Formula	Case	Theory	Remark	Shortest lattice parameter of the pseudocubic cell [Å]	Length of the middle pseudocubic axis [Å]	Pseudocubic long-axis length [Å]
Gd,Sc-codoped m-Hf0.5Zr0.5O2 (P21/c), 6.25% Gd and 6.25% Sc per cation site, compensating V_O on 3.12% of O sites	stress-free, one quasi-random Hf14Zr14Gd2Sc2O62 cell	DFT (r2SCAN)	not checked against measurements	5.185	5.201	5.344